Computed values

- MgHg4Te5 (space group R3m), (010) surface, 9.2 Å film: AM05 (remark: doubtful: it includes the strain energy of another functional's geometry) surface energy 0.21 J/m2
- Rh3Ga (space group Pmmn), (100) surface, 6.6 Å film: rev-vdW-DF2 (remark: doubtful: it includes the strain energy of another functional's geometry) surface energy 1.87 J/m2
- YTiGe (space group I4/mmm), neutral Ge vacancy, 30-atom cell, from the pure elements: SevenNet-l3i5 (machine-learned potential) formation enthalpy 3.14 eV
- Pd8Sn (space group I4/mmm), (110) face, 17.6 Å film: DFT-r2SCAN E_vac − E_F 4.89 eV
- TaVSe5 (space group Pmn2_1): HSE06+D3 crystal density 4.741 g cm⁻³, mean distance to the closest neighbouring atom 2.297 angstrom, unit-cell edge length a 4.597 angstrom, c lattice constant 14.81 angstrom, mean bond length at the V site for 5-fold coordination 2.390 angstrom, mean bond length at the Ta site for 5-fold coordination 2.494 angstrom
- Rb3IrO4 (space group I4/mmm): DFT-r2SCAN largest local magnetic moment (spin contribution) 0.784 μ_B
- MgCd5S4Te2 (space group P3m1), Se at the Te position (next to 4 Cd), 1 in 8: DFT-r2SCAN unit-cell edge length a 4.296 angstrom, c lattice constant 20.92 angstrom, average of the 4 shortest interatomic distances from the doping site 2.645 angstrom, relative change in volume per atom -0.887 %
- ordered ZnSe0.25S0.5Te0.25 (space group I-4): DFT-HSE06 mean atomic volume 22.8 A^3/atom
- α-elemental tantalum, Re on a lattice site, 1 in 32: r2SCAN+SOC mean density of states in a window of roughly ±0.4 eV centred on E_F 1.219 states/eV per atom
- Mo2CoB2, (100)-oriented film, about 11 Å thick, with Rh for the outermost Co: DFT-HSE06 theoretical band gap 0.00 eV
- Ca2PdPtIn (space group C2): DFT (LDA) (remark: doubtful: it includes the strain energy of another functional's geometry) formation enthalpy -0.82 eV per atom
- Mg5Ni (space group P-62m), neutral Mg-on-Ni antisite, 36-atom cell: DFT (LDA) mean density of states in a window of roughly ±0.4 eV centred on E_F 0.402 states/eV per atom
- Sc4Zr5 (space group I4/mmm), (110) face, 20.2 Å film: mBEEF mean density of states in a window of roughly ±0.2 eV centred on E_F 1.353 states/eV per atom
- MgMnPd6 (space group I4mm), (100) face, 7.8 Å film: DFT-PBEsol surface energy 1.79 J/m2
- Y4Lu4C3N (space group C2/m): DFT-HSE06 mean density of states in a window of roughly ±0.4 eV centred on E_F 0.409 states/eV per atom, formation energy referenced to the R-3m phases of Y8C3N and Lu8C3N -0.143 meV atom⁻¹
- Hf2V3Fe (space group R-3m), Ta at the Hf position, 1 in 8: PET-MAD-S 1.6 (machine-learned potential) substitution energy E_sub -0.14 eV
- Sc6InS4 (space group P2_1/m), neutral Sc monovacancy (3-fold site), 44-atom cell, from the pure elements: DFT-PBEsol formation enthalpy 1.94 eV
- ordered Hf2Ge0.5Si0.5 (space group P4/mcc), Ti at the Hf position, 1 in 16: DFT-HSE06 mean density of states in a window of roughly ±0.4 eV centred on E_F 0.309 states/eV per atom
- LaNi2In (space group P6_3/mmc), (10-10) face, 11.5 Å film: DFT-HSE06 E_vac − E_F 3.28 eV
- bridgmanite (magnesium metasilicate) (space group Pnma), Ga at the Mg position, 1 in 8: DFT-PBEsol theoretical widest gap in the density of states around E_F 3.702 eV, theoretical energy gap between occupied and unoccupied states 0.172 eV; vs lab value: undoped MgSiO3 (enstatite, Pbca): band gap 8.8 eV (300 K, normal-incidence specular reflectance)
- CrB2 (space group R-3m), (11-20) surface, 7.2 Å film: DFT-r2SCAN E_vac − E_F 5.18 eV; vs lab value: CrB2 (P6/mmm): work function 3.18 eV (extrapolated to 0 K from linear high-temperature dependence)
- Hf2Mo3Si4 (space group P2_1/c), (100) face, 12.5 Å film: DFT-PBEsol surface energy 2.20 J/m2
- AlB4P3As2 (space group R3m), Sb at the P position (site 1 of 3), 1 in 12: AM05 (remark: doubtful: it includes the strain energy of another functional's geometry) substitution energy E_sub 1.62 eV
- BZrN2Cl (space group I-4m2), C at the N position, 1 in 10: DFT-PBEsol total magnetization of the cell 0.999 μ_B, largest local magnetic moment (spin contribution) 0.302 μ_B